dissociation of adsorbed CH<sub>3</sub>CH(CH<sub>3</sub>)OH into adsorbed CH<sub>3</sub>CH(CH<sub>3</sub>)O and H on F-precovered Ir(111) (11.6 F atoms per nm²), supercell area of 1.03 nm² | harmonic transition-state theory on rev-vdW-DF2 (remark: this method missed its lab check on clean surfaces' barriers; may be too fast, as any rise to the separated fragments isn't counted) | log10 of the forward rate constant in s⁻¹ (200 °C): 0.4 | log10 of the forward rate constant in s⁻¹ (300 °C): 2.6 | log10 of the forward rate constant in s⁻¹ (400 °C): 4.2
COS on clean RuAl(110), 1.00 intact molecules per nm² | r2SCAN+rVV10 (remark: this method missed its lab check; at best metastable, as a reacted form is lower in r2SCAN+rVV10) | adsorption energy (negative if bound): -1.94 eV
amorphous ternary oxide containing indium and gallium in a mole ratio of 1 to 1, In atom (bonded to 6 O at 2.13 to 2.25 Å), quenched, defect-free, sample ID 3 | r2SCAN (remark: such values missed their lab check, which had only other elements; a learned potential made the glass) | quadrupole coupling C_Q of ¹¹⁵In: -98 MHz | field-gradient asymmetry η: 0.13
clean (001)-oriented C54 TiSi<sub>2</sub> surface, surface Ti atom (bonded to 8 Si, and to F of the adsorbate; level with the adsorbate-free surface's top heavy atom) beside intact adsorbed CHF3, coverage 0.64 × 10¹⁴ cm⁻² | PBEsol ΔSCF on r2SCAN+rVV10 geometries (remark: its lab check passed, but had no case like this; the thin slab distorts; the surface is metastable, as it has a lower form) | core-level Ti 2p3/2 binding-energy shift (relative to the substrate's own line): 0.52 eV